Calculated properties

* amorphous ternary oxide containing indium and zinc in a mole ratio of 1 to 3, O atom (bonded to 1 In and 3 Zn; 3.37 Å from the defect) at an O vacancy holding one H (charge +1; as H on metal; the missing O was bonded to 1 In and 3 Zn; nearest metals Zn at 1.8 Å, Zn at 2.0 Å, In at 2.4 Å, Zn at 2.5 Å and Zn at 3.0 Å): HSE06 on r2SCAN geometries (remark: such values missed their lab check; a learned potential made the glass) quadrupole coupling C_Q of ¹⁷O 1.79 MHz